orthorhombic cesium potassium platinum phosphide (CsKPtP2) in Cmcm; r2SCAN+rVV10; electron density of states mass 2.9 m_e; effective density of conduction states at 300 K 1.2e+20 per cm³; distance to the next conduction band 0.31 eV; hole mass 0.61 m_e; hole density of states mass 3.0 m_e; effective density of valence states at 300 K 1.3e+20 per cm³